orthorhombic ordered Mg$_{0.5}$Hg$_{0.5}$Se (space group Pmn2$_{1}$, no. 31), T/K = 300
functional: r²SCAN+rVV10
phonon thermal conductivity in the a direction inside one 100 nm grain: 1.3 W/mK
phonon thermal conductivity in the b direction inside one 100 nm grain: 0.44 W/mK
lattice thermal conductivity along the c axis within a single 100 nm grain: 1.1 W/mK